Relaxed structures from a DFT study of a free-standing (011) film of 5 cation layers cut from polar orthorhombic (Pca21) HfO2; polar axis c, bare

They can include metastable forms, forms that only their symmetry keeps from distorting, and reference structures, such as a clean host or a free molecule. Many lattices were held, and may come from another functional. Learned potentials proposed many of the starting structures, and made any amorphous part.

A film (10 Hf and 20 O atoms), relaxed in r2SCAN+rVV10:
30
Lattice="5.2247 0 0 0 7.1084 0 0 0 22" pbc="T T F"
O 4.419 5.272 7.007
O 1.293 1.719 7.451
O 4.084 1.718 7.677
Hf 0.03 3.581 7.787
Hf 0.029 6.962 7.786
O 1.418 5.273 7.875
Hf 2.591 1.718 9.04
O 3.839 3.71 9.3
O 3.838 6.835 9.299
O 1.236 0.121 9.526
O 1.237 3.315 9.527
Hf 2.268 5.272 9.708
O 0.698 5.272 11.049
Hf 4.928 0.008 11.115
O 3.386 1.718 11.085
Hf 4.93 3.426 11.115
O 3.406 5.274 11.407
O 0.634 1.717 11.592
O 4.183 3.492 13.046
O 4.183 7.054 13.046
O 1.663 3.552 13.126
O 1.663 6.994 13.127
Hf 2.76 1.718 13.282
Hf 2.833 5.273 13.452
Hf 0.255 3.487 14.582
Hf 0.254 7.059 14.583
O 4.147 1.718 14.833
O 1.398 1.72 14.888
O 4.199 5.273 14.925
O 1.395 5.273 14.993
